PBEsol on r2SCAN geometries predicts that vacancy-mediated Ni diffusion in Rh (Fm-3m) (on Rh's site, paired with a vacancy of Rh) (remark: not checked against measurements) has a migration barrier (in all three dimensions) of 1.81 eV, a top of the highest hop in which the guest moves (above the lowest guest-vacancy pair) of 1.33 eV and a solute-vacancy binding energy (positive if they attract) of 0.05 eV.

HSE06 on r2SCAN geometries gives an O atom (bonded to 1 In and 2 Ga; 3.21 Å from the defect) at an O vacancy (charge +2; the missing O was bonded to 2 In and 1 Ga; nearest metals In at 2.3 Å, Ga at 2.9 Å, In at 3.0 Å, Ga at 3.7 Å and Ga at 3.8 Å) in am-InGaZnO4 (remark: such values missed their lab check; a learned potential made the glass) a quadrupole coupling C_Q of ¹⁷O of 5.08 MHz.

r2SCAN+rVV10 gives a substrate-free ultrathin film of anatase-type TiO2 (parent space group I41/amd, (100) orientation, 6 cation layers) (bare) (remark: not checked against measurements) a surface stress along the cell's 3.77 Å edge (positive if tensile) of 2.20 N/m, a surface stress perpendicular to the cell's 3.77 Å edge (positive if tensile) of 0.83 N/m and a magnitude of the shear surface stress along the cell's 3.77 Å edge of 0.00 N/m.

RPBE-D3//r2SCAN+rVV10 predicts that Si(NCO)4 adsorbed on α-cristobalite SiO2(101) with 4.9 single silanols per nm² (coverage 0.61 per nm², intact) (remark: the same calculation in r2SCAN+rVV10 missed its lab check) has an adsorption energy (negative if bound) of -0.62 eV.